{"formula": "reaction cymene* + O* → cyclo[C(C(CH3)2)CHCHC(CH3)CHCH]* + OH* on Ru(0001)", "case": "cymene: p-cymene", "xc": "RPBE//rev-vdW-DF2", "remark": "not checked against measurements", "ΔE_r (each adsorbed species calculated separately) [eV]": 0.28}
{"formula": "the reaction SiBr3CH3* → SiBr3* + CH3* on Mo(110)", "xc": "r2SCAN+rVV10//rev-vdW-DF2", "remark": "not checked against measurements", "ΔE_r (each adsorbed species calculated separately) [eV]": -0.85}